Calculated properties

tungsten silicide (space group I4/mmm), freestanding (110) thin film (t = 4.09 nm), 18-monolayer film, J ∥ [1-10], 300 K
functional: PBEsol + non-self-consistent spin-orbit coupling on rescaled r2SCAN geometries
remark: not checked against measurements
ballistic conductance per unit width: 11.9 G₀/nm
specific ballistic conductance G<sub>b</sub>/A: 0.225 ×10¹⁵ S/m²
ballistic conductance per unit area normalised by its bulk value: 1.70
σ/σ<sub>bulk</sub> in the constant relaxation time approximation with τ = τ<sub>bulk</sub>: 0.960

tantalum(III) nitride (space group Fm-3m), freestanding (100) thin film (t = 0.88 nm), 4-monolayer film, J ∥ [001], 300 K
functional: PBEsol on rescaled r2SCAN geometries
remark: not checked against measurements
ballistic conductance per unit width: 14.5 G₀/nm
specific ballistic conductance G<sub>b</sub>/A: 1.29 ×10¹⁵ S/m²
ballistic conductance per unit area normalised by its bulk value: 0.858
σ/σ<sub>bulk</sub> in the constant relaxation time approximation with τ = τ<sub>bulk</sub>: 0.795

hafnium disilicide (space group Cmcm), freestanding (010) thin film (t = 3.89 nm), 26 atomic layers thick, terminated on each side by Si 2.10 Å above the next Hf plane before relaxation, current in the [100] direction at 300 K
functional: RPBE on rescaled r2SCAN geometries
remark: not checked against measurements
ballistic conductance per unit width: 17.9 G₀/nm
specific ballistic conductance G<sub>b</sub>/A: 0.352 ×10¹⁵ S/m²
ballistic conductance per unit area normalised by its bulk value: 0.928
σ/σ<sub>bulk</sub> in the constant relaxation time approximation with τ = τ<sub>bulk</sub>: 0.786

Cu2Al3 (space group P-3m1), free-standing 0.2 nm thick (11-20) film, 1 atomic layer, 300 K, current along [0001]
functional: RPBE on rescaled r2SCAN geometries
remark: not checked against measurements
width-normalised ballistic conductance for a chemical potential shift of -0.2 eV: 3.73 G₀/nm
width-normalised ballistic conductance for a chemical potential shift of -0.1 eV: 3.72 G₀/nm
width-normalised ballistic conductance for a chemical potential shift of +0.1 eV: 2.85 G₀/nm
width-normalised ballistic conductance for a chemical potential shift of +0.2 eV: 2.38 G₀/nm